Computed values

Task: estimate the DFT-PBEsol result for a neutral Ir-on-Al antisite (Ir_{Al}) in Al₃PtIrMo₃ [R3] (supercell size: 32 atoms, reference: pure elements).
Answer: formation energy 0.3 eV

Task: estimate the DFT-r2SCAN result for the Ni₆BSn₂ (111) surface [Fm3̄m] (slab thickness = 13.0 Å).
Answer: surface energy 1.3 J/m2

Q: What does rev-vdW-DF2 give for the (11-20) surface of ZrAgAl [P63/mmc] (4.5 Å film)?
A: The work function is 4.5 eV.

Q: What does PBEsol+DMFT give for CoMgAs [Pnma]?
A: The largest lasting moment of a d shell in the paramagnet is 0.229 μB, the largest instantaneous moment of a d shell is 1.370 μB and the mass enhancement of the quasiparticles is 1.421.